A C atom (in C5H9O2; bonded to 2 O and C) of reacted tBuCOOH (split into C5H9O2 (on Si) and H (on O)) on dried amorphous SiO2, with strained, exposed Si and 1.4 free OH per nm² (coverage 0.69 per nm²) was studied in PBEsol ΔSCF on r2SCAN+rVV10 geometries (remark: not checked against measurements; one small patch, and a learned potential made the glass; the surface is metastable, as it has a lower form; other products may be lower; less sure, as electrons probably drifted into a level that the hole pulls down), where its core-level C 1s binding-energy shift (relative to C bonded to 2 O and C in gaseous tBuCOOH) equals 0.11 eV.
A C atom (in C9H24HfN3; bonded to 3 H and N; C-N 1.46 Å; one of 2 alike) of the adsorbed product of the step N-H* + Hf(NEtMe)4 → N-Hf(NEtMe)3* + HNEtMe on β-Si3N4(0001) (6.0 NH2/nm², 6.0 NH/nm²) (coverage = 0.67/nm2) was studied in PBEsol ΔSCF on r2SCAN+rVV10 geometries (remark: not checked against measurements; the product may have lower forms), where its ΔBE(C 1s) relative to C bonded to 3 H and 1 N in Hf(NEtMe)4(g) equals -1.57 eV.
Within RPBE ΔSCF on r2SCAN+rVV10 geometries, a C atom (in C6H5S; bonded to H and 2 C, and to W of the surface; C-C 1.44 to 1.47 Å, C-surface W 2.20 Å; one of 2 alike) of reacted PhSH (split into C6H5S (on W) and H (on W)) on uncovered (110) face of tungsten (coverage = 0.88/nm2) (remark: not checked against measurements; other products may be lower) is found to have a core-level C 1s binding-energy shift (relative to C bonded to H and 2 C in gaseous PhSH, 1.39 and 1.39 Å from its heavy neighbours, after adding the adsorbate-free surface's work function) of -1.60 eV.
Within HSE06 ΔSCF on r2SCAN+rVV10 geometries, a C atom (in C6H18N3Zr; bonded to 3 H and N; one of 6 alike) of the adsorbed product of the step O-H* + Zr(NMe2)4 → O-Zr(NMe2)3* + HNMe2 on hydroxyl-covered monoclinic HfO2(-111) with OH densities of 2.3 nm⁻² (terminal) and 2.3 nm⁻² (bridging) (coverage = 0.76/nm2) (remark: not checked against measurements; the product may have lower forms) is found to have a ΔEb(C 1s) vs. gas-phase Zr[N(CH3)2]4 (C bonded to 3 H and N) of -0.27 eV.
A C atom (bonded to 3 F and C) of intact adsorbed CF3COOH on hydroxylated α-Al2O3 (0001) facet with bridge-bonded OH at a surface concentration of 15.3/nm² (coverage = 0.73/nm2) was studied in PBEsol ΔSCF on r2SCAN+rVV10 geometries (remark: not checked against measurements; partly dissociated, with a bond stretched by over 18%), where its ΔBE(C 1s) vs. C bonded to 3 F and C in CF3COOH(g) equals -2.25 eV.
A C atom (in C2H6ClSi; bonded to 3 H and Si; one of 2 alike) of reacted SiMe2Cl2 (split into C2H6ClSi (on Al and Ni) and Cl (on Al and Ni)) on bare (110) face of NiAl (coverage = 1.08/nm2) was studied in r2SCAN ΔSCF on r2SCAN+rVV10 geometries (remark: not checked against measurements; other products may be lower), where its core-level C 1s binding-energy shift (relative to C bonded to 3 H and Si in gaseous SiMe2Cl2, after adding the adsorbate-free surface's work function) equals -1.94 eV, its initial-state part of the C 1s shift (relative to C bonded to 3 H and Si in gaseous SiMe2Cl2, after adding the adsorbate-free surface's work function) equals 0.15 eV and its final-state (screening) part of the C 1s shift (relative to C bonded to 3 H and Si in gaseous SiMe2Cl2, after adding the adsorbate-free surface's work function) equals -2.09 eV.
A C atom (in C2H5O3Zn; bonded to 2 H, O and C) of the adsorbed product of the step O-ZnEt* + O3 → O-Zn(CH2CH2-OOOH)* (earlier: ZnEt2 binds at O-H and loses Et as C2H6) on (0001)-oriented wurtzite-phase ZnO, surface-hydroxylated to 5.6 bridging OH groups/nm² (coverage = 0.92/nm2) was studied in PBEsol ΔSCF on r2SCAN+rVV10 geometries (remark: not checked against measurements; the slab has an unscreened polarization field; the product may have lower forms), where its core-level C 1s binding-energy shift (relative to C bonded to 3 H and C in gaseous ZnEt2) equals -0.67 eV.
A C atom (in C9H9O3Ru; bonded to 2 H, C and Ru, and to Ru of the surface) of the adsorbed product of the step Ru(dmbd)(CO)3 → C9H9O3Ru* + H* (Ru(dmbd)(CO)3 dissociates at a C-H bond of one of the diene's methyls; dmbd = 2,3-dimethylbutadiene) on uncovered (0001) face of ruthenium (coverage = 0.99/nm2) was studied in r2SCAN ΔSCF on r2SCAN+rVV10 geometries (remark: not checked against measurements; the product may have lower forms), where its core-level C 1s binding-energy shift (relative to C bonded to 2 H, C and Ru in gaseous Ru(dmbd)(CO)3, after adding the adsorbate-free surface's work function) equals -0.69 eV, its initial-state part of the C 1s shift (relative to C bonded to 2 H, C and Ru in gaseous Ru(dmbd)(CO)3, after adding the adsorbate-free surface's work function) equals 1.57 eV and its final-state (screening) part of the C 1s shift (relative to C bonded to 2 H, C and Ru in gaseous Ru(dmbd)(CO)3, after adding the adsorbate-free surface's work function) equals -2.26 eV.
Within PBEsol ΔSCF on HSE06 geometries, a C atom (bonded to 1 O at 1.42 Å and 3 C at 1.54 to 1.55 Å; 0.7 Å into the diamond from the interface) in a stack of SiO2 on diamond(111) (remark: atoms' shifts narrowly missed their lab check; one small model of the interface) is found to have a core-level C 1s binding-energy shift (relative to the mean line inside the diamond) of 1.35 eV, an initial-state part of the C 1s shift (relative to the mean line inside the diamond) of 1.09 eV and a final-state (screening) part of the C 1s shift (relative to the mean line inside the diamond) of 0.26 eV.
A C atom (bonded to 2 C and N) of intact adsorbed aniline on bare (110) face of RuAl (coverage = 1.00/nm2) was studied in r2SCAN ΔSCF on r2SCAN+rVV10 geometries (remark: not checked against measurements), where its core-level C 1s binding-energy shift (relative to C bonded to N and 2 C in gaseous aniline, after adding the adsorbate-free surface's work function) equals -1.26 eV, its initial-state part of the C 1s shift (relative to C bonded to N and 2 C in gaseous aniline, after adding the adsorbate-free surface's work function) equals 1.94 eV and its final-state (screening) part of the C 1s shift (relative to C bonded to N and 2 C in gaseous aniline, after adding the adsorbate-free surface's work function) equals -3.20 eV.
A C atom (in C5H7O2; bonded to 3 H and C; one of 2 alike) of reacted acetylacetone (enol) (split into C5H7O2 (on Zr) and H (on O)) on hydroxylated (-111) face of monoclinic-phase ZrO2 bearing 4.5 bridging OH groups per square nanometer (coverage = 0.75/nm2) was studied in r2SCAN ΔSCF on r2SCAN+rVV10 geometries (remark: not checked against measurements; other products may be lower), where its ΔBE(C 1s) vs. C bonded to 3 H and C in Hacac(g) (heavy neighbor at 1.49 Å) equals -1.36 eV, its initial-state part of the C 1s shift (relative to C bonded to 3 H and C in gaseous Hacac, 1.49 Å from its heavy neighbour) equals 0.02 eV and its final-state (screening) part of the C 1s shift (relative to C bonded to 3 H and C in gaseous Hacac, 1.49 Å from its heavy neighbour) equals -1.38 eV.
Within HSE06 ΔSCF on r2SCAN+rVV10 geometries, a C atom (in C3H7O2; bonded to 3 H and C) of reacted EtCOOH (turned into C3H7O2 (with H from the slab, on Si)) on Si0.5Ge0.5(100)-(2×1), with one H on each dimer atom (coverage 0.82 per nm²) (remark: not checked against measurements; one random arrangement of the alloy; other products may be lower) is found to have a core-level C 1s binding-energy shift (relative to C bonded to 3 H and C in gaseous EtCOOH) of -1.17 eV.
Within r2SCAN ΔSCF on r2SCAN+rVV10 geometries, a C atom (in C9H24HfN3; bonded to 3 H and C; C-C 1.51 Å; one of 2 alike) of the adsorbed product of the step Hf(NEtMe)4 → Hf(NEtMe)3* + NEtMe* on clean Ge(100)-p(2×2) surface with asymmetric dimers (coverage = 0.78/nm2) (remark: not checked against measurements; the product may have lower forms) is found to have a C 1s XPS chemical shift with respect to C bonded to 3 H and one C in gaseous tetrakis(ethylmethylamido)hafnium of -0.52 eV, an initial-state part of the C 1s shift (relative to C bonded to 3 H and C in gaseous Hf(NEtMe)4) of 1.24 eV and a final-state (screening) part of the C 1s shift (relative to C bonded to 3 H and C in gaseous Hf(NEtMe)4) of -1.76 eV.
A C atom (bonded to H and 2 C, and to Mo of the surface; C-C 1.43 to 1.46 Å, C-surface Mo 2.21 Å; one of 3 alike) of intact adsorbed benzene on bare Mo(110) (coverage 0.89 per nm²) was studied in r2SCAN ΔSCF on r2SCAN+rVV10 geometries (remark: not checked against measurements), where its core-level C 1s binding-energy shift (relative to C bonded to H and 2 C in gaseous C6H6, after adding the adsorbate-free surface's work function) equals -1.73 eV, its initial-state part of the C 1s shift (relative to C bonded to H and 2 C in gaseous C6H6, after adding the adsorbate-free surface's work function) equals 1.21 eV and its final-state (screening) part of the C 1s shift (relative to C bonded to H and 2 C in gaseous C6H6, after adding the adsorbate-free surface's work function) equals -2.94 eV.
Within r2SCAN ΔSCF on r2SCAN+rVV10 geometries, a C atom (in C2H5; bonded to 3 H and C) of reacted ZnEt2 (split into C2H5Zn (on Ir) and C2H5 (on Ir)) on uncovered (111) face of iridium (coverage = 0.98/nm2) (remark: not checked against measurements; other products may be lower) is found to have a ΔEB(C 1s) relative to C bonded to 3 H and C in ZnEt2(g), after adding the adsorbate-free surface's work function Φ of -1.35 eV, an initial-state part of the C 1s shift (relative to C bonded to 3 H and C in gaseous ZnEt2, after adding the adsorbate-free surface's work function) of 1.00 eV and a final-state (screening) part of the C 1s shift (relative to C bonded to 3 H and C in gaseous ZnEt2, after adding the adsorbate-free surface's work function) of -2.35 eV.
A C atom (in C2H6N; bonded to 3 H and N; one of 2 alike) of the adsorbed product of the step Hf(NMe2)4 → Hf(NMe2)3* + NMe2* on bare InP(110) (coverage 0.68 per nm²) was studied in PBEsol ΔSCF on r2SCAN+rVV10 geometries (remark: not checked against measurements; the product may have lower forms), where its C 1s XPS chemical shift vs. C bonded to 3 H and one N in gaseous tetrakis(dimethylamido)hafnium equals -1.37 eV.